Computed values

With HSE06, we obtain for the (11-20) surface of ScPt4Al3 [R-3m] (10.7 Å film) a computed band gap of 0.00 eV. Calculations on L12 Cu3Zn with r²SCAN yield a lattice constant a of 3.631 Å, a density of 8.878 g/cm³, a mean distance to the nearest neighbour of 2.568 Å and a shortest distance between two atoms of 2.568 Å. With PBEsol, we obtain for a Hf atom occupying a Ta lattice site (Hf_Ta) (next to 4 As and 2 P) in triclinic Ta3Nb3AsP5 [P1, no. 1] (1 in 12) a lattice constant a of 3.339 Å, a lattice constant b of 3.338 Å, a lattice constant c of 17.21 Å, a mean distance from the doped site to its 6 nearest neighbours of 2.585 Å and a change in volume per atom of 0.527 %. Calculations on the (110) surface of MgCdTe2 [Pmc21] (11.9 Å film) with HSE06 yield a computed smallest direct gap of 2.609 eV. Calculations on the (110) surface of cubic CsVCl6 [F-43m, no. 216] (10.6 Å film) with BEEF-vdW yield an ionization energy of 7.37 eV. With r²SCAN+D3(BJ), we obtain for a two-dimensional crystal of hexagonal SnZnTe2 [P63mc, no. 186] (1 layer) a mean distance to the nearest neighbour of 2.707 Å, a height between the outermost atoms of 5.051 Å and a lattice constant a of 4.274 Å. Calculations on the (11-20) surface of trigonal Au5CuSn6 [P-31m, no. 162] (11.2 Å film) with optB88-vdW (remark: doubtful: it includes the strain energy of another functional's geometry) yield a surface energy of 0.89 J/m2. Calculations on triclinic Hf9Zr3N5F [P1, no. 1] (far pair) with HISS (remark: doubtful: it includes the strain energy of another functional's geometry) yield an interaction energy of the pair (negative for attraction) of -0.067 eV. With PBEsol, we obtain for cubic Sr4Ag3AuBi4 [P-43m, no. 215] a volume of 29.4 Å³/atom. With HSE06, we obtain for orthorhombic Co2Pt3Cu7 [Cmmm, no. 65] a computed band gap of 0.00 eV. Calculations on KClF6 [R-3] with PET-MAD-S 1.6+D3(BJ) (machine-learned potential) yield a bulk modulus of 23 GPa. With HSE06, we obtain for tetragonal CaZrMn4Si4 [P4/mmm, no. 123] (remark: doubtful: the average over energy may be far from the value at the Fermi level itself, and can even change the other way) a spin polarisation near the Fermi level of -26.11 %. With r²SCAN, we obtain for the (100) surface of monoclinic ordered AlP0.6As0.4 [C2, no. 5] (13.2 Å film) a computed band gap of 0.58 eV. With PBEsol, we obtain for the (110) surface of tetragonal Ti3InAl2 [P4/mmm, no. 123] (8.1 Å film) a surface energy of 1.69 J/m2. With DSH, we obtain for a Ge atom occupying a Bi lattice site (Ge_Bi) (site 1 of 2) in tetragonal KNaMg2Bi2 [P4mm, no. 99] (1 in 8) a computed gap between filled and empty levels of 0.000 eV and a largest spin moment on one atom of 0.184 μB. Calculations on a Sn atom occupying a Si lattice site (Sn_Si) in tetragonal VSi2 [I4/mmm, no. 139] (1 in 18) with HSE06 yield a substitution energy of 2.13 eV. With r²SCAN, we obtain for the (311) surface of cubic CrIr3 [Pm-3m, no. 221] (5.7 Å film) a computed band gap of 0.00 eV. With BEEF-vdW, we obtain for a Sn atom occupying an In lattice site (Sn_In) in tetragonal Rh2InSi [P4/mmm, no. 123] (1 in 8) a density of states within about 0.4 eV of the Fermi level of 0.365 states/eV per atom. Calculations on the (010) surface of orthorhombic Ta3O7F [Cmmm, no. 65] (16.0 Å film) with EV93 yield an ionization energy of 5.11 eV. With PBEsol, we obtain for the (100) surface of orthorhombic HfTi2O [Cmmm, no. 65] (11.4 Å film) a density of states within about 0.2 eV of the Fermi level of 0.862 states/eV per atom. Calculations on the (100) surface of tetragonal K2NaCdF6 [I4/m, no. 87] (12.0 Å film) with r²SCAN (remark: doubtful: the average over energy may be far from the value at the Fermi level itself, and can even change the other way) yield a density of states within about 0.2 eV of the Fermi level of 1.154 states/eV per atom. Calculations on an Ag atom occupying a Ni lattice site (Ag_Ni) (next to 9 Ni and 3 Si) in hexagonal Ni5Si [P-62m, no. 189] (1 in 30) with LDA (remark: doubtful: it includes the strain energy of another functional's geometry) yield a substitution energy of 1.39 eV. Calculations on HfTiPt3 [Cmcm] with PBEsol yield a density of states within about 0.4 eV of the Fermi level of 0.596 states/eV per atom and an energy of mixing from Hf2Pt3 and Ti2Pt3 in the I4/mmm structure of 9.241 meV/atom. With r²SCAN, we obtain for rhombohedral Nb2CSb [R-3m, no. 166] a formation energy of -0.47 eV/atom. Calculations on the (11-20) surface of rhombohedral ordered PbSe0.4Te0.6 [R-3m, no. 166] (4.5 Å film) with HSE06 yield a surface energy of 0.18 J/m2. With PBEsol, we obtain for the (100) surface of tetragonal CaRuSn [P4/nmm, no. 129] (6.8 Å film) a work function of 3.59 eV. Calculations on the (001) surface of monoclinic Ni2Cu [C2/c, no. 15] (6.1 Å film) with r²SCAN yield a net magnetic moment of 0.46 μB/atom. With r²SCAN, we obtain for monoclinic AgAu3Sn2Ti2Te8 [C2, no. 5] a volume of 32.9 Å³/atom. Calculations on the (010) surface of orthorhombic Ag2SnTe3 [Fdd2, no. 43] (13.5 Å film) with HISS yield a computed band gap of 1.04 eV. When bulk Ag2SnTe3 (phase not stated) is measured, the band gap is 0.08 eV (electrical). Calculations on tetragonal MgCd5Te6 [P-4m2, no. 115] with HSE06 yield a computed widest gap near the Fermi level of 1.740 eV and a computed gap between filled and empty levels of 1.740 eV. Calculations on V substituting for Mo (next to 2 Mo, 6 Si and 4 Ta) in TiMo2TaSi4 [Pmm2] (1 in 8) with r²SCAN yield a lattice constant a of 3.100 Å, a lattice constant b of 7.965 Å, a lattice constant c of 4.782 Å, a mean distance from the doped site to its 12 nearest neighbours of 2.753 Å and a change in volume per atom of -0.616 %. Calculations on a neutral Pt vacancy defect (v_Pt) (site 3 of 4) in tetragonal Nb2Pt9Al [P4/mmm, no. 123] (24-atom cell) with PBEsol (remark: doubtful: the average over energy may be far from the value at the Fermi level itself, and can even change the other way) yield a density of states within about 0.4 eV of the Fermi level of 0.678 states/eV per atom.